[rev-vdW-DF2] Si(110) surface with all other sites capped by H, band of the Ge-Si stretch of SiH bonded to two Cl and Ge (mixed with the skeletal bend at SiH bonded to two Cl and Ge; one mode per cell) at the reacting site after the step SiH2Cl2(g) → SiHCl2* + H* (at two bonded surface atoms (bare Ge and bare Ge)), computational cell 1.3 nm² in area (remark: not checked against measurements; the product may have lower forms): out-of-plane IR intensity per cell = 0.1 km/mol
[PBEsol] hydroxylated α-Al2O3(0001), with 5.1 terminal OH and 5.1 bridging OH per nm², band of the O-H stretch of OH bonded to Al (7 modes per cell), 1.4 nm² cell (remark: not checked against measurements; rough, from few k-points): in-plane IR intensity per cell (x + y) = 170 km/mol
[r2SCAN+rVV10] amorphous SiO2 with 4.1 OH per nm², band of the rock of CH3 bonded to N (mixed with the bend of OH bonded to Si; symmetric N-C stretch of CH3 bonded to N; the 6th highest in wavenumber of 6 such; one mode per cell) at the reacting site after the step O-H* + SiMe2(NMe2)2 → O-SiMe(NMe2)2* + CH4, 1.5 nm² cell (remark: not checked against measurements; one small patch, and a learned potential made the glass; the product may have lower forms): out-of-plane IR intensity per cell = 78 km/mol
[PBEsol] β-Si3N4(0001) with surface densities of 6.0 nm⁻² for NH2 and 6.0 nm⁻² for NH, band of the scissor of NH2 bonded to Si (one mode per cell) at the reacting site after the step N-H* + SiH3(NiPr2) → N-SiH3* + HNiPr2, computational cell 1.5 nm² in area (remark: not checked against measurements; the product may have lower forms; rough, from few k-points): in-plane IR intensity per cell (x + y) = 7.5 km/mol
[PBEsol] hydroxylated m-HfO2(-111) with 2.3 terminal and 2.3 bridging OH groups per nm², band of the antisymmetric N-C stretch of CH3 bonded to N (mixed with the rock of CH3 bonded to N; skeletal bend at Si bonded to two C, N and O; one mode per cell) at the reacting site after the step O-H* + SiMe2(NMe2)2 → O-SiMe2(NMe2)* + HNMe2, computational cell 1.3 nm² in area (remark: not checked against measurements; the product may have lower forms): out-of-plane IR intensity per cell = 0.0 km/mol
[rev-vdW-DF2] clean GaN(0001)-2×2 with Ga adatoms, band of the wag of H bonded to two Ga (mixed with the bend of GaH bonded to three N; one mode per cell) at the reacting site after the step H2(g) → H* + H* (at an adatom and the nearest rest atom (bare Ga and bare Ga)), computational cell 1.0 nm² in area (remark: not checked against measurements; the product may have lower forms; less sure, as it couples to atoms that were held): out-of-plane IR intensity per cell = 0.0 km/mol
[r2SCAN+rVV10] otherwise H-covered Ge(110), band of the bend of H bonded to Ge and Si (the higher in wavenumber of 2 such; one mode per cell) at the reacting site after the step SiH3* → SiH* + H2(g) (at two bonded surface atoms (Ge-SiH3 and Ge-H)), 1.4 nm² cell (remark: not checked against measurements; this method's intensities are noisy on Si and Ge, and weak ones by twofold or more; the product may have lower forms): out-of-plane IR intensity per cell = 0.2 km/mol